Relaxed structures from a DFT study of these cases:
- HfCl4 adsorbed on a full inhibitor layer of aniline (bound by aniline + OH* → C6H6N* + H2O; 3.3 per nm²) on hydroxylated hexagonal La2O3(0001), with 10.0 OH per nm²
- the reaction [C6H6N]* + HfCl4 → Cl* + [C6H6N]HfCl3 at a full inhibitor layer of aniline (bound by aniline + OH* → C6H6N* + H2O; 3.3 per nm²) on hydroxylated hexagonal La2O3(0001), with 10.0 OH per nm²
- the reaction HfCl4 → HfCl3* + Cl* at a full inhibitor layer of aniline (bound by aniline + OH* → C6H6N* + H2O; 3.3 per nm²) on hydroxylated hexagonal La2O3(0001), with 10.0 OH per nm²
- the reaction O-H* + HfCl4 → O-HfCl3* + HCl at a full inhibitor layer of aniline (bound by aniline + OH* → C6H6N* + H2O; 3.3 per nm²) on hydroxylated hexagonal La2O3(0001), with 10.0 OH per nm²
- HfCl4 adsorbed on a full inhibitor layer of aniline (bound by aniline + OH* → C6H6N* + H2O; 3.3 per nm²), less one molecule per cell, on hydroxylated hexagonal La2O3(0001), with 10.0 OH per nm²
- the reaction HfCl4 → HfCl3* + Cl* at a full inhibitor layer of aniline (bound by aniline + OH* → C6H6N* + H2O; 3.3 per nm²), less one molecule per cell, on hydroxylated hexagonal La2O3(0001), with 10.0 OH per nm²
- the reaction [C6H6N]* + HfCl4 → Cl* + [C6H6N]HfCl3 at a full inhibitor layer of aniline (bound by aniline + OH* → C6H6N* + H2O; 3.3 per nm²), less one molecule per cell, on hydroxylated hexagonal La2O3(0001), with 10.0 OH per nm²
- the reaction O-H* + HfCl4 → O-HfCl3* + HCl at a full inhibitor layer of aniline (bound by aniline + OH* → C6H6N* + H2O; 3.3 per nm²), less one molecule per cell, on hydroxylated hexagonal La2O3(0001), with 10.0 OH per nm²

They can include metastable forms and reference structures, such as a clean host or a free molecule. Learned potentials proposed many of the starting structures, and made any amorphous part.

A slab (C18Cl4H27HfLa36N3O57), relaxed in r2SCAN+rVV10 with the first 45 atoms held:
146
Lattice="11.7859 0 0 -5.893 10.2069 0 0 0 30" pbc="T T F"
O 1.963 1.134 6
O 5.891 1.134 6
O 9.82 1.134 6
O -0.001 4.536 6
O 3.927 4.536 6
O 7.856 4.536 6
O -1.966 7.938 6
O 1.963 7.938 6
O 5.891 7.938 6
La -0.001 2.267 6.603
La 3.928 2.267 6.603
La 7.856 2.267 6.603
La -1.965 5.67 6.603
La 1.963 5.67 6.603
La 5.892 5.67 6.603
La -3.93 9.072 6.603
La -0.001 9.072 6.603
La 3.928 9.072 6.603
O 3.926 0 8.106
O 7.855 0 8.106
O 11.784 0 8.106
O 1.962 3.402 8.106
O 5.891 3.402 8.106
O 9.82 3.402 8.106
O -0.002 6.805 8.106
O 3.926 6.805 8.106
O 7.855 6.805 8.106
La 1.96 1.131 9.585
La 5.888 1.131 9.585
La 9.817 1.131 9.585
La -0.005 4.533 9.585
La 3.924 4.533 9.585
La 7.853 4.533 9.585
La -1.969 7.936 9.585
La 1.96 7.936 9.585
La 5.888 7.936 9.585
O -0.004 2.265 10.241
O 3.924 2.265 10.241
O 7.853 2.265 10.241
O -1.968 5.668 10.241
O 1.96 5.668 10.241
O 5.889 5.668 10.241
O -3.933 9.07 10.241
O -0.004 9.07 10.241
O 3.924 9.07 10.241
O 1.881 1.145 12.034
O 5.882 1.054 12.036
O 5.897 7.92 11.951
O 9.882 1.173 12.054
O 3.974 4.571 12.091
O 7.792 4.564 12.075
O -1.916 7.895 12.119
O 1.924 7.925 12.109
O 0.003 4.558 12.27
La 3.881 2.226 12.667
La 7.864 2.233 12.695
La 2.054 5.67 12.742
La 5.888 5.761 12.727
La -3.97 9.066 12.74
La -0.004 9.078 12.673
La 3.985 9.094 12.731
La 0.006 2.246 12.811
La -2.058 5.635 12.756
O 5.816 2.864 14.174
O 4.055 7.169 14.201
O 5.937 9.801 14.201
O 2.449 3.202 14.325
O 9.252 3.268 14.342
O -4.002 7.179 14.343
O 3.661 0.224 14.377
O 8.095 0.284 14.467
H 5.932 3.708 14.687
O -1.614 5.856 15.087
O 1.743 5.878 15.111
O 0.039 8.738 15.056
O 0.008 2.266 15.343
O 5.94 5.219 15.282
La 5.82 0.864 15.674
La 5.831 7.815 15.659
La 2.023 1.241 15.774
La 9.698 1.404 15.849
La 3.729 4.623 15.776
La 8.162 4.708 15.893
La -2 7.992 15.958
La 2.041 7.977 15.999
La 0.053 4.58 16.062
O 4.138 2.395 16.664
O 7.457 2.39 16.666
O -4.161 9.158 16.748
O 4.155 9.357 16.727
O 3.805 6.565 17.163
O -1.809 3.519 17.276
O 0.099 6.881 17.253
O -1.284 9.893 17.395
H 4.082 2.252 17.621
H 7.413 2.438 17.631
H 6.184 5.688 17.622
H -4.109 9.149 17.713
H 4.116 9.092 17.66
N 1.815 3.884 17.8
N -3.01 6.373 17.75
H 0.1 1.888 17.94
H -2.052 6.387 18.107
H 3.948 6.807 18.089
H -2.035 3.529 18.212
H 2.33 4.664 18.215
H 0.137 6.826 18.216
H 0.484 9.477 18.203
H -1.707 9.979 18.257
N 1.499 9.533 18.382
C 0.978 1.743 18.566
C 1.913 2.806 18.644
C 6.588 5.803 18.627
H 9.795 0.471 18.843
C 7.935 6.175 18.825
C 7.646 0.562 19.039
C 8.961 1.014 19.262
H -5.563 10.037 19.295
C 1.091 0.602 19.358
H 5.577 1.004 19.437
H 4.701 5.31 19.514
C 6.598 1.323 19.601
C 2.953 2.643 19.597
H 3.665 3.452 19.73
C 5.736 5.574 19.703
Cl 4.161 8.316 19.829
C 9.214 2.109 20.08
C -3.421 6.309 20.164
C 2.144 0.452 20.251
H 10.244 2.396 20.27
Cl 1.657 6.145 20.306
Hf 1.749 8.517 20.294
C 3.059 1.5 20.375
C 6.86 2.425 20.396
H -2.393 6.596 20.353
Cl -0.665 8.585 20.473
C 8.171 2.81 20.666
H 6.039 2.977 20.835
H -3.661 9.769 20.861
C 6.174 5.727 21.009
H 3.864 1.42 21.097
C 7.498 6.108 21.223
H 8.368 3.65 21.316
H 5.496 5.576 21.839
H 7.863 6.246 22.235
Cl 2.113 9.531 22.369

A slab (C18Cl4H27HfLa36N3O57), relaxed in r2SCAN+rVV10 with the first 45 atoms held:
146
Lattice="11.7859 0 0 -5.893 10.2069 0 0 0 30" pbc="T T F"
O 1.963 1.134 6
O 5.891 1.134 6
O 9.82 1.134 6
O -0.001 4.536 6
O 3.927 4.536 6
O 7.856 4.536 6
O -1.966 7.938 6
O 1.963 7.938 6
O 5.891 7.938 6
La -0.001 2.267 6.603
La 3.928 2.267 6.603
La 7.856 2.267 6.603
La -1.965 5.67 6.603
La 1.963 5.67 6.603
La 5.892 5.67 6.603
La -3.93 9.072 6.603
La -0.001 9.072 6.603
La 3.928 9.072 6.603
O 3.926 0 8.106
O 7.855 0 8.106
O 11.784 0 8.106
O 1.962 3.402 8.106
O 5.891 3.402 8.106
O 9.82 3.402 8.106
O -0.002 6.805 8.106
O 3.926 6.805 8.106
O 7.855 6.805 8.106
La 1.96 1.131 9.585
La 5.888 1.131 9.585
La 9.817 1.131 9.585
La -0.005 4.533 9.585
La 3.924 4.533 9.585
La 7.853 4.533 9.585
La -1.969 7.936 9.585
La 1.96 7.936 9.585
La 5.888 7.936 9.585
O -0.004 2.265 10.241
O 3.924 2.265 10.241
O 7.853 2.265 10.241
O -1.968 5.668 10.241
O 1.96 5.668 10.241
O 5.889 5.668 10.241
O -3.933 9.07 10.241
O -0.004 9.07 10.241
O 3.924 9.07 10.241
O 5.894 1.067 12.018
O 1.876 1.179 12.02
O 9.896 1.178 12.049
O 5.901 7.927 11.95
O 4.009 4.549 12.101
O 7.804 4.56 12.092
O 1.885 7.882 12.078
O -1.94 7.901 12.162
O -0.009 4.547 12.275
La 3.907 2.205 12.71
La 7.869 2.226 12.687
La 2.068 5.647 12.72
La 5.895 5.78 12.736
La -3.987 9.106 12.742
La 0.004 9.1 12.694
La 3.924 9.054 12.681
La 0.019 2.254 12.784
La -2.061 5.627 12.766
O 5.928 2.806 14.242
O 4.045 7.064 14.164
O 5.663 9.876 14.23
O 8.14 0.028 14.306
O 3.539 0.198 14.347
O 2.491 3.226 14.341
O 9.351 3.209 14.325
O -4.081 7.346 14.365
H 5.945 3.675 14.716
O 1.636 5.924 15.048
O -1.825 5.819 15.144
O -0.078 8.786 15.054
O 6.014 5.232 15.314
La 9.926 1.139 15.536
O 0.117 2.293 15.635
La 3.728 4.733 15.722
La 5.758 7.83 15.69
La -2.14 8.044 15.846
La 5.938 0.838 15.928
La 2.213 1.313 15.939
La 1.976 8.035 15.925
La 8.126 4.527 15.974
La 0.007 4.633 16.025
O 7.933 2.103 16.618
O 4.308 2.578 16.679
O -4.345 9.221 16.72
O 4.059 9.368 16.861
O 3.859 6.641 17.143
O -0.13 6.923 17.163
O -1.806 10.065 17.227
H 7.862 2.105 17.584
H 4.301 2.591 17.651
O -1.828 3.995 17.702
N 1.884 4.344 17.727
H 0.264 8.939 17.712
H -4.189 9.219 17.674
H 3.922 9.312 17.816
N 1.007 9.641 17.782
H -1.519 3.13 18.016
H 2.293 5.24 17.991
N -3.025 6.383 18.098
H -2.047 6.688 18.141
H -0.075 6.743 18.113
H 3.834 6.937 18.059
H 4.165 0.007 18.177
H 6.132 6.444 18.209
H 0.64 2.068 18.253
C 2.279 3.409 18.653
C 1.598 2.177 18.756
Cl 6.919 3.89 18.759
H 1.609 7.227 18.829
C -3.788 7.149 19.015
C 6.596 7.067 18.968
C 1.627 9.385 19.011
H 3.956 4.52 19.446
C 3.42 3.574 19.473
C 1.891 8.068 19.454
C 2.066 1.158 19.573
H 7.653 1.237 19.606
Hf -2.622 4.706 19.616
H 1.489 0.244 19.655
C 7.87 0.213 19.888
H 4.733 7.586 19.907
C 5.814 7.666 19.941
C -3.207 7.914 20.042
H -2.129 8.011 20.092
Cl 10.11 2.542 20.151
Cl -0.567 5.823 20.192
C 3.233 1.314 20.313
C 3.892 2.544 20.271
C 2.394 7.804 20.721
H 3.605 0.517 20.943
H 4.789 2.701 20.859
H 2.516 6.774 21.041
C 6.405 8.346 21.002
C -4 8.466 21.041
C 2.504 10.156 21.146
C 2.708 8.85 21.58
Cl 8.131 4.912 21.741
H 8.625 0.781 21.801
H 5.788 8.785 21.775
H -3.529 8.998 21.858
H 3.081 8.652 22.577

A slab (C18H27La36N3O57), relaxed in r2SCAN+rVV10 with the first 45 atoms held:
141
Lattice="11.7859 0 0 -5.893 10.2069 0 0 0 30" pbc="T T F"
O 1.963 1.134 6
O 5.891 1.134 6
O 9.82 1.134 6
O -0.001 4.536 6
O 3.927 4.536 6
O 7.856 4.536 6
O -1.966 7.938 6
O 1.963 7.938 6
O 5.891 7.938 6
La -0.001 2.267 6.603
La 3.928 2.267 6.603
La 7.856 2.267 6.603
La -1.965 5.67 6.603
La 1.963 5.67 6.603
La 5.892 5.67 6.603
La -3.93 9.072 6.603
La -0.001 9.072 6.603
La 3.928 9.072 6.603
O 3.926 0 8.106
O 7.855 0 8.106
O 11.784 0 8.106
O 1.962 3.402 8.106
O 5.891 3.402 8.106
O 9.82 3.402 8.106
O -0.002 6.805 8.106
O 3.926 6.805 8.106
O 7.855 6.805 8.106
La 1.96 1.131 9.585
La 5.888 1.131 9.585
La 9.817 1.131 9.585
La -0.005 4.533 9.585
La 3.924 4.533 9.585
La 7.853 4.533 9.585
La -1.969 7.936 9.585
La 1.96 7.936 9.585
La 5.888 7.936 9.585
O -0.004 2.265 10.241
O 3.924 2.265 10.241
O 7.853 2.265 10.241
O -1.968 5.668 10.241
O 1.96 5.668 10.241
O 5.889 5.668 10.241
O -3.933 9.07 10.241
O -0.004 9.07 10.241
O 3.924 9.07 10.241
O 1.881 1.15 12.029
O 5.877 1.069 12.026
O 9.889 1.168 12.05
O 5.891 7.913 11.951
O 3.966 4.568 12.098
O 7.79 4.561 12.08
O -1.9 7.888 12.109
O 1.928 7.939 12.119
O 0.002 4.546 12.265
La 3.879 2.224 12.674
La 7.869 2.223 12.706
La -2.055 5.634 12.746
La 2.043 5.674 12.733
La 5.886 5.754 12.72
La -3.953 9.06 12.72
La -0.009 9.1 12.673
La 3.992 9.099 12.728
La 0.004 2.238 12.829
O 5.813 2.874 14.186
O 4.045 7.168 14.196
O 6.037 9.815 14.18
O 3.651 0.193 14.345
O 2.403 3.184 14.326
O 9.276 3.265 14.334
O -4 7.108 14.302
O 8.087 0.31 14.453
H 5.906 3.701 14.724
O 0.022 8.784 15.048
O -1.599 5.874 15.088
O 1.72 5.875 15.091
O 5.898 5.241 15.347
O -0.028 2.24 15.426
La 5.852 7.795 15.631
La 5.834 0.875 15.749
La 1.985 1.169 15.713
La 3.682 4.639 15.769
La 8.14 4.751 15.821
La 9.629 1.447 15.933
La 2.05 8.031 15.929
La -1.977 8.003 15.95
La 0.042 4.577 16.058
O 4.242 9.36 16.598
O 4.047 2.387 16.651
O 7.409 2.514 16.654
O -4.158 9.131 16.749
O 3.784 6.623 17.186
O 0.049 6.905 17.224
O -1.84 3.612 17.288
O -1.355 9.876 17.422
H 3.967 9.141 17.494
H 4.027 2.307 17.615
H 7.376 2.493 17.623
H -4.121 9.047 17.709
N -3.133 6.336 17.778
N 1.845 4.19 17.864
N 1.639 9.675 17.921
H 0.423 1.972 18.05
H 6.021 6.351 18.003
H 0.632 9.512 18.024
H -2.166 6.166 18.061
H 3.871 6.769 18.131
H 9.665 3.576 18.21
H 2.308 5.032 18.205
H 0.147 7.066 18.168
H -1.852 10.143 18.203
C 1.332 1.961 18.65
C 2.11 3.148 18.705
C 7.871 0.464 18.801
C 6.538 6.819 18.839
H 10.019 0.092 18.867
C -3.835 6.791 18.864
C 9.215 0.762 19.152
H 5.846 1.105 19.194
C 1.639 0.851 19.433
C 6.893 1.323 19.384
H -4.897 10.181 19.4
C 3.188 3.147 19.628
H 3.791 4.048 19.722
C 9.546 1.862 19.939
H 4.713 7.323 19.864
C 5.8 7.318 19.905
C -3.219 7.259 20.048
C 7.236 2.429 20.142
H -2.135 7.238 20.113
H 10.59 2.033 20.181
C 2.73 0.864 20.296
C 3.484 2.034 20.397
C 8.572 2.733 20.414
H 6.451 3.072 20.527
H -2.933 10.206 20.902
H 8.836 3.598 21.01
H 4.317 2.074 21.09
C -3.967 7.73 21.115
C 6.428 7.786 21.054
H 5.849 8.169 21.885
H -3.457 8.064 22.012

A slab (C18Cl4H27HfLa36N3O57), relaxed in r2SCAN+rVV10 with the first 45 atoms held:
146
Lattice="11.7859 0 0 -5.893 10.2069 0 0 0 30" pbc="T T F"
O 1.963 1.134 6
O 5.891 1.134 6
O 9.82 1.134 6
O -0.001 4.536 6
O 3.927 4.536 6
O 7.856 4.536 6
O -1.966 7.938 6
O 1.963 7.938 6
O 5.891 7.938 6
La -0.001 2.267 6.603
La 3.928 2.267 6.603
La 7.856 2.267 6.603
La -1.965 5.67 6.603
La 1.963 5.67 6.603
La 5.892 5.67 6.603
La -3.93 9.072 6.603
La -0.001 9.072 6.603
La 3.928 9.072 6.603
O 3.926 0 8.106
O 7.855 0 8.106
O 11.784 0 8.106
O 1.962 3.402 8.106
O 5.891 3.402 8.106
O 9.82 3.402 8.106
O -0.002 6.805 8.106
O 3.926 6.805 8.106
O 7.855 6.805 8.106
La 1.96 1.131 9.585
La 5.888 1.131 9.585
La 9.817 1.131 9.585
La -0.005 4.533 9.585
La 3.924 4.533 9.585
La 7.853 4.533 9.585
La -1.969 7.936 9.585
La 1.96 7.936 9.585
La 5.888 7.936 9.585
O -0.004 2.265 10.241
O 3.924 2.265 10.241
O 7.853 2.265 10.241
O -1.968 5.668 10.241
O 1.96 5.668 10.241
O 5.889 5.668 10.241
O -3.933 9.07 10.241
O -0.004 9.07 10.241
O 3.924 9.07 10.241
O 5.893 1.05 12.004
O 1.907 1.173 12.018
O 7.785 4.564 12.046
O 5.885 7.923 11.975
O 9.869 1.19 12.064
O 3.965 4.581 12.083
O -1.91 7.875 12.17
O 1.941 7.907 12.151
O -0.008 4.547 12.254
La 3.917 2.227 12.668
La 7.843 2.246 12.714
La 5.892 5.742 12.713
La -3.971 9.107 12.706
La 0.006 9.08 12.653
La 3.996 9.127 12.723
La 0.013 2.218 12.811
La -2.071 5.599 12.805
La 2.026 5.628 12.777
O 5.997 9.982 14.096
O 5.825 2.763 14.168
O -3.998 7.189 14.328
O 4.001 7.231 14.314
O 3.667 0.188 14.368
O 2.58 3.235 14.363
O 8.108 0.243 14.479
O 9.009 3.332 14.464
H 5.905 3.634 14.645
O 0.057 8.664 15.025
O -1.636 5.853 15.135
O 5.858 5.149 15.168
O 1.729 5.804 15.176
O -0.058 2.462 15.319
La 5.903 7.809 15.637
La 5.846 0.838 15.718
La 1.966 1.36 15.744
La -2.062 8.096 15.724
La 2.156 8.057 15.791
La 9.657 1.488 15.895
La 3.707 4.641 15.874
La 8.044 4.774 16.092
La -0.023 4.681 16.313
O -4.09 9.225 16.649
O 4.259 9.339 16.61
O 4.177 2.365 16.653
O 7.385 2.434 16.734
O -1.905 3.49 17.312
O -1.18 9.739 17.363
H 4.09 9.148 17.542
H 4.11 2.171 17.6
H -4.083 9.35 17.609
H 7.342 2.353 17.701
N 1.723 3.432 17.747
O 3.311 6.621 17.668
O 0.746 6.841 17.672
N 6.469 6.575 17.777
H 7.185 7.301 17.851
H 0.002 1.445 18.016
H 4.213 6.738 18.017
H -0.167 7.018 17.98
Cl -2.163 6.465 18.115
H 0.743 9.309 18.106
H 2.239 4.198 18.195
N 1.767 9.358 18.173
H -1.606 9.792 18.225
H 9.69 3.468 18.259
C 0.91 1.31 18.599
C 1.857 2.355 18.598
H 4.854 4.618 18.675
H 10.091 0.237 18.81
C 7.932 0.315 18.909
C 9.231 0.8 19.14
C 6.361 6.108 19.087
Hf 1.972 7.331 19.285
C 1.054 0.188 19.419
H 5.866 0.675 19.374
C 5.449 5.105 19.447
H 6.178 9.627 19.431
C 6.877 1.045 19.491
C 2.966 2.194 19.467
H 3.695 2.994 19.522
C 9.46 1.932 19.92
H -3.928 7.428 19.882
H 10.484 2.24 20.106
C 7.119 6.677 20.133
C 2.157 0.057 20.251
C 3.108 1.079 20.274
C 7.112 2.173 20.258
Cl 3.96 8.158 20.32
Cl 1.838 5.229 20.422
C 8.405 2.646 20.471
Cl 0.119 8.157 20.577
H 6.279 2.687 20.715
C 5.231 4.78 20.782
H 3.963 1.003 20.938
H -3.633 9.403 20.898
H 4.456 4.07 21.043
H 8.576 3.526 21.079
C 6.94 6.309 21.451
C 5.972 5.368 21.794
H 7.55 6.774 22.218
H 5.792 5.107 22.829

A slab (C18Cl3H26HfLa36N3O57), relaxed in r2SCAN+rVV10 with the first 45 atoms held:
144
Lattice="11.7859 0 0 -5.893 10.2069 0 0 0 30" pbc="T T F"
O 1.963 1.134 6
O 5.891 1.134 6
O 9.82 1.134 6
O -0.001 4.536 6
O 3.927 4.536 6
O 7.856 4.536 6
O -1.966 7.938 6
O 1.963 7.938 6
O 5.891 7.938 6
La -0.001 2.267 6.603
La 3.928 2.267 6.603
La 7.856 2.267 6.603
La -1.965 5.67 6.603
La 1.963 5.67 6.603
La 5.892 5.67 6.603
La -3.93 9.072 6.603
La -0.001 9.072 6.603
La 3.928 9.072 6.603
O 3.926 0 8.106
O 7.855 0 8.106
O 11.784 0 8.106
O 1.962 3.402 8.106
O 5.891 3.402 8.106
O 9.82 3.402 8.106
O -0.002 6.805 8.106
O 3.926 6.805 8.106
O 7.855 6.805 8.106
La 1.96 1.131 9.585
La 5.888 1.131 9.585
La 9.817 1.131 9.585
La -0.005 4.533 9.585
La 3.924 4.533 9.585
La 7.853 4.533 9.585
La -1.969 7.936 9.585
La 1.96 7.936 9.585
La 5.888 7.936 9.585
O -0.004 2.265 10.241
O 3.924 2.265 10.241
O 7.853 2.265 10.241
O -1.968 5.668 10.241
O 1.96 5.668 10.241
O 5.889 5.668 10.241
O -3.933 9.07 10.241
O -0.004 9.07 10.241
O 3.924 9.07 10.241
O 5.889 1.041 12.03
O 1.878 1.148 12.027
O 5.894 7.927 11.976
O 9.895 1.191 12.063
O 3.972 4.587 12.095
O 7.8 4.58 12.072
O -1.924 7.87 12.133
O 1.924 7.904 12.119
O -0.008 4.562 12.216
La 3.894 2.223 12.65
La 7.857 2.235 12.678
La 5.891 5.758 12.726
La -3.96 9.073 12.734
La -0.009 9.061 12.661
La 3.967 9.112 12.72
La 0.025 2.274 12.808
La -2.049 5.611 12.807
La 2.03 5.644 12.76
O 5.829 2.866 14.149
O 4.008 7.216 14.238
O 5.943 9.901 14.243
O 3.646 0.188 14.329
O 2.495 3.169 14.28
O 9.178 3.271 14.34
O 8.112 0.198 14.399
O -3.977 7.227 14.384
H 5.936 3.715 14.657
O 0.005 8.693 15.034
O 1.688 5.806 15.149
O -1.611 5.785 15.191
O 5.95 5.227 15.252
O 0.033 2.428 15.377
La 5.81 0.832 15.61
La 1.987 1.232 15.7
La 5.819 7.833 15.673
La 9.75 1.411 15.766
La 3.715 4.602 15.761
La -2.047 7.971 15.932
La 2.079 7.987 15.873
La 8.141 4.643 15.965
La 0.034 4.658 16.411
O 4.136 2.341 16.578
O 7.481 2.26 16.632
O 4.144 9.404 16.718
O -4.172 9.163 16.752
O 3.85 6.632 17.098
O -1.885 3.389 17.33
O 0.213 6.963 17.395
O -1.269 9.863 17.357
H 4.085 2.209 17.536
H 6.195 5.762 17.467
H 7.514 2.229 17.602
H -4.067 9.178 17.712
H 3.98 9.324 17.666
N 2.116 4 17.846
N -3.004 6.375 17.8
H 0.224 2.123 17.915
H 0.483 9.484 18.043
H 3.861 6.775 18.053
H -2.072 6.341 18.219
H -1.677 10.04 18.212
H 9.754 3.389 18.285
H 2.65 4.729 18.323
N 1.415 9.194 18.388
C 1.107 1.896 18.509
C 6.546 5.776 18.497
C 2.123 2.875 18.635
C 7.883 6.101 18.809
H 0.321 0.003 19.121
C 7.821 0.053 19.137
H 6.001 1.202 19.077
C 1.14 0.707 19.235
H 4.612 5.215 19.2
Hf 0.605 7.324 19.214
C 7.04 1.198 19.396
C 5.624 5.458 19.488
C 9.129 0.042 19.649
C 3.149 2.582 19.572
H 3.827 9.339 19.578
H 3.927 3.32 19.743
Cl -0.29 5.093 19.813
C 2.18 0.425 20.108
C 7.564 2.301 20.057
H 6.939 3.172 20.226
C 8.221 6.095 20.183
Cl 2.731 6.813 20.195
C 9.645 1.148 20.318
C 3.175 1.392 20.28
C 8.881 2.295 20.505
H -2.554 6.344 20.471
Cl -0.991 8.544 20.485
H 10.656 1.111 20.706
H -3.685 9.703 20.663
C 5.972 5.471 20.827
H 3.985 1.208 20.977
H 9.294 3.158 21.012
C 7.287 5.799 21.158
H 5.238 5.247 21.591
H 7.591 5.828 22.199

A slab (C18Cl4H27HfLa36N3O57), relaxed in r2SCAN+rVV10 with the first 45 atoms held:
146
Lattice="11.7859 0 0 -5.893 10.2069 0 0 0 30" pbc="T T F"
O 1.963 1.134 6
O 5.891 1.134 6
O 9.82 1.134 6
O -0.001 4.536 6
O 3.927 4.536 6
O 7.856 4.536 6
O -1.966 7.938 6
O 1.963 7.938 6
O 5.891 7.938 6
La -0.001 2.267 6.603
La 3.928 2.267 6.603
La 7.856 2.267 6.603
La -1.965 5.67 6.603
La 1.963 5.67 6.603
La 5.892 5.67 6.603
La -3.93 9.072 6.603
La -0.001 9.072 6.603
La 3.928 9.072 6.603
O 3.926 0 8.106
O 7.855 0 8.106
O 11.784 0 8.106
O 1.962 3.402 8.106
O 5.891 3.402 8.106
O 9.82 3.402 8.106
O -0.002 6.805 8.106
O 3.926 6.805 8.106
O 7.855 6.805 8.106
La 1.96 1.131 9.585
La 5.888 1.131 9.585
La 9.817 1.131 9.585
La -0.005 4.533 9.585
La 3.924 4.533 9.585
La 7.853 4.533 9.585
La -1.969 7.936 9.585
La 1.96 7.936 9.585
La 5.888 7.936 9.585
O -0.004 2.265 10.241
O 3.924 2.265 10.241
O 7.853 2.265 10.241
O -1.968 5.668 10.241
O 1.96 5.668 10.241
O 5.889 5.668 10.241
O -3.933 9.07 10.241
O -0.004 9.07 10.241
O 3.924 9.07 10.241
O 5.889 1.065 12.02
O 1.876 1.169 12.025
O 9.896 1.177 12.048
O 5.903 7.932 11.952
O 4.004 4.545 12.099
O 7.807 4.567 12.094
O 1.884 7.887 12.079
O -1.94 7.905 12.153
O -0.006 4.548 12.289
La 3.902 2.204 12.703
La 7.87 2.226 12.683
La 2.071 5.655 12.724
La 5.888 5.779 12.727
La -3.98 9.1 12.745
La 0.004 9.099 12.697
La 3.921 9.056 12.685
La 0.018 2.249 12.793
La -2.056 5.632 12.765
O 4.056 7.054 14.15
O 5.919 2.813 14.236
O 5.65 9.86 14.235
O 8.103 0.095 14.293
O 2.488 3.207 14.344
O 9.352 3.223 14.323
O 3.553 0.203 14.365
O -4.06 7.353 14.392
H 5.947 3.69 14.699
O -1.801 5.84 15.144
O 1.663 5.898 15.056
O -0.08 8.788 15.07
O 6.011 5.233 15.279
La 9.893 1.147 15.552
O 0.108 2.264 15.596
La 3.737 4.713 15.715
La 5.752 7.837 15.672
La 5.941 0.851 15.874
La 2.205 1.308 15.937
La 8.124 4.549 15.941
La -2.124 8.037 15.894
La 0.015 4.61 15.998
La 1.946 8.011 15.994
O 7.896 2.121 16.624
O 4.307 2.56 16.682
O -4.325 9.201 16.742
O 4.072 9.358 16.849
O 3.859 6.615 17.175
O -0.057 6.863 17.192
O -1.753 10.061 17.282
H 7.868 2.085 17.592
O -1.833 3.951 17.62
H 4.299 2.572 17.652
N 1.87 4.239 17.694
H -4.232 9.199 17.703
H 0.102 9.308 17.791
H 3.925 9.347 17.804
N 1.093 9.561 17.767
H -1.572 3.059 17.904
H 2.231 5.153 17.973
N -2.939 6.344 18.144
H 3.997 6.726 18.119
H 0.099 6.814 18.145
H 4.03 0.038 18.224
H 0.62 1.957 18.228
H -1.939 6.579 18.172
H 6.239 6.618 18.279
C 2.229 3.33 18.656
Cl 6.818 4.019 18.657
C 1.558 2.092 18.764
C -3.631 7.128 19.099
C 6.75 7.159 19.07
C 1.433 9.776 19.115
H 2.841 8.161 19.206
H 5.943 1.187 19.418
C 3.323 3.537 19.528
H 3.846 4.489 19.5
Hf 9.14 4.552 19.549
C 1.997 1.104 19.639
H 1.433 0.182 19.723
Cl 9.738 2.195 19.814
C 2.392 8.981 19.762
C 6.681 0.545 19.892
H 4.94 7.748 20.054
C 6.024 7.751 20.089
Cl -0.511 5.456 20.187
C -2.985 7.797 20.155
H -1.902 7.814 20.195
C 3.117 1.307 20.437
C 3.757 2.547 20.39
H 4.612 2.744 21.027
H 3.467 0.538 21.111
C 2.694 9.154 21.108
C 6.977 0.715 21.235
C 6.675 8.326 21.176
C -3.723 8.351 21.193
H 3.419 8.505 21.588
Cl 8.154 4.684 21.705
H 6.48 1.495 21.801
C 2.042 10.127 21.853
H -3.203 8.798 22.031
H 6.107 8.763 21.987
H 8.172 0.06 22.9
